HSE06 run on Ca2ZnSbP [P21/m] finished: calculated VBM–CBM gap = 0.94 eV
r2SCAN run on LaNiGe2 [Cmmm] finished: calculated VBM–CBM gap = 0.00 eV
HSE06 run on NiSbF [Pmn2_1] finished: calculated VBM–CBM gap = 0.00 eV
HSE06 run on KBiHgS3 [P2_1/m] finished: calculated VBM–CBM gap = 2.46 eV
r2SCAN run on RhHf2N2 [I4/mmm] finished: calculated VBM–CBM gap = 0.00 eV
HSE06 run on Eu(OH)At [Pnma] finished: calculated VBM–CBM gap = 2.04 eV
HSE06 run on C6H7NS [Pc] finished: calculated VBM–CBM gap = 3.67 eV
HSE06 run on KCrSe2 [R-3m] finished: calculated VBM–CBM gap = 1.60 eV